triclinic GaB$_{4}$AsP$_{3}$Sb in P1, No. 1 | optPBE-vdW (remark: doubtful: it includes the strain energy of another functional's geometry) | formation energy referenced to the I-4 phases of GaB$_{4}$P$_{4}$Sb and GaB$_{4}$As$_{4}$Sb 2.463 meV per atom